DFT results

Al substituting for Zn in kesterite Ag<sub>2</sub>ZnSiSe<sub>4</sub> was studied in HSE06 hybrid DFT, where its charge-state transition level (0/+) referenced to the VBM equals 1.95 eV and its charge-state transition level (0/+) under the CBM equals 0.02 eV. Within r2SCAN meta-GGA, a randomly mixed alloy of Ca<sub>x</sub>Sr<sub>1−x</sub>SnO<sub>3</sub> (x = 0.375) (Pnma) is found to have an alloy mixing energy E<sub>mix</sub> of 10.3 meV per atom, an enthalpic interaction parameter of 0.221 eV per shared site, a crystallographic density D<sub>x</sub> of 6.07 g/cm3 and a volume in excess of the Vegard's law prediction of 0.2 %. Within r2SCAN with HSE06 band edges, Ag on In's site in chalcopyrite AgInS2 (I-42d) (in the growth that favours it most) (remark: further charges may be stable) is found to have an energy of defect formation with the Fermi level at the gap centre of 1.16 eV. Within HSE06 hybrid DFT, a randomly mixed alloy of SrScTbS<sub>4</sub> (Pnma) (remark: 4f levels left out) is found to have a calculated E<sub>gap</sub> of 2.50 eV.